Computed values

Ti2MoGe2Si4 (C222), (001) surface, 19.6 Å film
functional: PET-OMat-S (machine-learned potential)
surface energy: 1.74 J/m²

Mg2NiSi (P63/mmc), (11-20) surface, 8.2 Å film
functional: HSE06 hybrid DFT
density of states within about 0.2 eV of the Fermi level: 0.206 states/eV per atom

MgZnMo2N4 (No. 164), P-for-N substitution (next to 3 Mg and 3 Mo), 1 in 16
functional: GAM
calculated widest gap near the Fermi level: 0.453 eV
calculated gap between filled and empty levels: 0.453 eV

RbCrCl3 (No. 15), neutral H in an interstitial position, 40-atom cell
functional: DFT (PBEsol)
remark: not the ground state
net spin moment of the cell: 31 μB
largest spin moment on one atom: 3.469 μB

Hf3TiO8 (No. 215)
functional: HSE06 hybrid DFT
calculated widest gap near the Fermi level: 5.231 eV
calculated gap between filled and empty levels: 5.231 eV

(100) Y2RuF2 surface (No. 139), 3.5 Å film
functional: PET-MAD-S 1.6 (machine-learned potential)
surface energy: 1.05 J/m²

KCu2TaSe4 (No. 6), neutral Cu-on-Ta antisite defect, 32-atom cell
functional: DD-r2SCANH
calculated widest gap near the Fermi level: 1.950 eV
calculated gap between filled and empty levels: 0.764 eV

(11-20) TlGeSbBr6 surface (No. 149), 14.3 Å film
functional: r2SCAN meta-GGA
electron affinity: 3.76 eV

Mg4Ga2BiSbN8 (No. 6)
functional: r2SCAN meta-GGA
shear modulus (Hill average): 67.51 GPa
Young's modulus (Hill average): 173.5 GPa
energy of mixing from Mg2GaSbN4 and Mg2GaBiN4 in the Pmc21 structure: 1.783 meV/atom
Poisson's ratio (Hill average): 0.285
longitudinal speed of sound in a polycrystal: 6.494 km/s
transverse speed of sound in a polycrystal: 3.561 km/s

Sc4InS2 (No. 11), Se-for-S substitution, 1 in 8
functional: r2SCAN meta-GGA
lattice constant a: 3.702 Å
lattice constant b: 12.68 Å
lattice constant c: 6.482 Å
mean distance from the doped site to its 6 nearest neighbours: 2.642 Å
change in volume per atom: 1.139 %

Pd5Ag (No. 123), neutral O in an interstitial position, 54-atom cell
functional: r2SCAN meta-GGA
density of states within about 0.4 eV of the Fermi level: 1.314 states/eV per atom

RuSn2 (I4/mcm), Be substituting for Sn, 1 in 16
functional: r2SCAN meta-GGA
density of states within about 0.4 eV of the Fermi level: 0.592 states/eV per atom